First-principles data

wurtzite AlN in P63mc, Ge on Al's site next to Hf on Al's site, charge +1, spin 1/2, about C1 symmetry, nucleus: N with 2 Al at 1.87 to 1.88 Å, 1 Ge at 1.94 Å and 1 Hf at 2.05 Å, 1.94 Å from the atom with the most spin
functional: r²SCAN on HSE06 geometries
remark: this charge is never the stable one; in a test radical the isotropic part was over 25% off the all-electron value
¹⁴N Fermi contact hyperfine constant: 39.3 MHz
¹⁴N anisotropic hyperfine constant b (A∥ = a + 2b): 5.60 MHz

h-boron nitride in P63/mmc, C_B–C_N, at the measured lattice, charge +1, spin 1/2, about C2v symmetry, nucleus: N with 1 C at 1.36 Å and 2 B at 1.48 to 1.51 Å, 2.41 Å from the atom with the most spin, mean of 2 alike
functional: PBEsol on HSE06 geometries
¹⁴N Fermi contact hyperfine constant: 1.09 MHz
¹⁴N anisotropic hyperfine constant b (A∥ = a + 2b): 3.19 MHz
C_Q(¹⁴N): 1.58 MHz
integrated spin magnetization in the atom's Voronoi volume: 0.060 electrons

wurtzite GaN in P63mc, Ge on Ga's site next to interstitial N, charge +1, spin 1/2, about C1 symmetry, nucleus: N with 4 Ga at 1.93 to 1.96 Å, 2.83 Å from the atom with the most spin
functional: PBEsol on HSE06 geometries
¹⁴N Fermi contact hyperfine constant: 9.71 MHz
¹⁴N anisotropic hyperfine constant b (A∥ = a + 2b): 2.37 MHz
C_Q(¹⁴N): -0.42 MHz
integrated spin magnetization in the atom's Voronoi volume: 0.047 electrons